Within HSE06, LiF [Fm-3m] is found to have a calculated band gap Eg of 11.83 eV. As measured, it has a band gap of 13.6 eV (NaCl structure).
BeS [F-43m] was studied in dielectric-dependent hybrid r²SCAN, where its calculated band gap Eg equals 4.77 eV. In experiments on it, the band gap is 5.5 eV.